Computed values

[r²SCAN + Boltzmann transport with electron-phonon scattering] L12 Ga3Sc (Pm-3m) (remark: this method missed its lab check): resistivity due to electron-phonon scattering at 295 K = 12.5 μΩ-cm, electron mean free path λ at 295 K, from the ρλ product and the phonon-limited resistivity = 7.35 nm
[r²SCAN + Boltzmann transport with electron-phonon scattering] BePd2 (I4/mmm) (remark: this method missed its lab check): electron-phonon resistivity at 295 K along [100] = 2.92 μΩ-cm, ρ_ph along the c axis at 295 K = 4.77 μΩ-cm, 295 K lattice-scattering resistivity ρ_ph (harmonic mean over the three principal axes) = 3.36 μΩ-cm, electron mean free path λ at 295 K, from the ρλ product and the phonon-limited resistivity = 26.8 nm
[r²SCAN + Boltzmann transport with electron-phonon scattering] AuCu3-type Sn3Y (Pm-3m) (remark: this method missed its lab check; the phonons aren't converged): resistivity due to electron-phonon scattering at 295 K = 28.1 μΩ-cm, electron mean free path λ at 295 K, from the ρλ product and the phonon-limited resistivity = 3.24 nm
[RPBE + Boltzmann transport with electron-phonon scattering] Heusler Rh2CuSn (Fm-3m) (remark: the same calculation in r2SCAN missed its lab check): resistivity due to electron-phonon scattering at 295 K = 5.46 μΩ-cm, electron mean free path λ at 295 K, from the ρλ product and the phonon-limited resistivity = 25.9 nm
[RPBE + Boltzmann transport with electron-phonon scattering] bcc Li: resistivity due to electron-phonon scattering at 295 K = 10.3 μΩ-cm, electron mean free path λ at 295 K, from the ρλ product and the phonon-limited resistivity = 9.43 nm
[RPBE + Boltzmann transport with electron-phonon scattering] B2 ScAg (Pm-3m) (remark: the same calculation in r2SCAN missed its lab check): resistivity due to electron-phonon scattering at 295 K = 18.3 μΩ-cm, electron mean free path λ at 295 K, from the ρλ product and the phonon-limited resistivity = 5.85 nm
[r²SCAN + Boltzmann transport with electron-phonon scattering] Zr4Al3 (P6/mmm) (remark: this method missed its lab check): electron-phonon resistivity at 295 K along [100] = 29.8 μΩ-cm, ρ_ph along the c axis at 295 K = 14.8 μΩ-cm, 295 K lattice-scattering resistivity ρ_ph (harmonic mean over the three principal axes) = 22.2 μΩ-cm, electron mean free path λ at 295 K, from the ρλ product and the phonon-limited resistivity = 7.61 nm
[RPBE + Boltzmann transport] LiAg2Ge (Fm-3m) (remark: the same calculation in r2SCAN missed its lab check): resistivity due to electron-phonon scattering at 295 K = 15.5 μΩ-cm, resistivity due to electron-phonon scattering at 373 K = 19.8 μΩ-cm, resistivity due to electron-phonon scattering at 673 K = 36.0 μΩ-cm
[PBEsol + Boltzmann transport with electron-phonon scattering] LiTl (Pm-3m) (remark: the same calculation in r2SCAN missed its lab check; the phonons aren't converged): resistivity due to electron-phonon scattering at 295 K = 10.4 μΩ-cm, electron mean free path λ at 295 K, from the ρλ product and the phonon-limited resistivity = 8.20 nm
[r²SCAN + Boltzmann transport] Al2Zn2Ca (I4/mmm) (remark: this method missed its lab check): electron-phonon resistivity at 295 K along [100] = 7.75 μΩ-cm, ρ_ph along the c axis at 295 K = 10.6 μΩ-cm, ρ_ph,avg at 295 K (average over directions) = 8.50 μΩ-cm
[PBEsol + Boltzmann transport with electron-phonon scattering] AlB2-type LuB2 (P6/mmm) (remark: the same calculation in r2SCAN missed its lab check): electron-phonon resistivity at 295 K along [100] = 8.73 μΩ-cm, ρ_ph along the c axis at 295 K = 9.85 μΩ-cm, 295 K lattice-scattering resistivity ρ_ph (harmonic mean over the three principal axes) = 9.08 μΩ-cm, electron mean free path λ at 295 K, from the ρλ product and the phonon-limited resistivity = 11.1 nm
[RPBE + Boltzmann transport] CaAg2Ge2 (I4/mmm) (remark: the same calculation in r2SCAN missed its lab check): electron-phonon resistivity at 295 K along [100] = 18.2 μΩ-cm, ρ_ph along the c axis at 295 K = 9.01 μΩ-cm, ρ_ph,avg at 295 K (average over directions) = 13.6 μΩ-cm
[PBEsol + Boltzmann transport] Ru2B3 (P63/mmc) (remark: the same calculation in r2SCAN missed its lab check): electron-phonon resistivity at 295 K along [100] = 4.31 μΩ-cm, ρ_ph along the c axis at 295 K = 8.17 μΩ-cm, ρ_ph,avg at 295 K (average over directions) = 5.12 μΩ-cm
[r²SCAN + Boltzmann transport] Ga2InAu2 (P63/mmc) (remark: this method missed its lab check): electron-phonon resistivity at 295 K along [100] = 9.45 μΩ-cm, ρ_ph along the c axis at 295 K = 21.7 μΩ-cm, ρ_ph,avg at 295 K (average over directions) = 11.6 μΩ-cm
[r²SCAN + Boltzmann transport] LuSi (Cmcm) (remark: this method missed its lab check): electron-phonon resistivity at 295 K along [100] = 50.9 μΩ-cm, electron-phonon resistivity at 295 K along [010] = 30.6 μΩ-cm, ρ_ph along the c axis at 295 K = 9.27 μΩ-cm, ρ_ph,avg at 295 K (average over directions) = 18.7 μΩ-cm
[PBEsol + Boltzmann transport with electron-phonon scattering] CaGe (Cmcm), axes c < a < b (remark: the same calculation in r2SCAN missed its lab check): electron-phonon resistivity at 295 K along [100] = 32.6 μΩ-cm, electron-phonon resistivity at 295 K along [010] = 59.8 μΩ-cm, ρ_ph along the c axis at 295 K = 21.7 μΩ-cm, 295 K lattice-scattering resistivity ρ_ph (harmonic mean over the three principal axes) = 32.1 μΩ-cm, electron mean free path λ at 295 K, from the ρλ product and the phonon-limited resistivity = 7.47 nm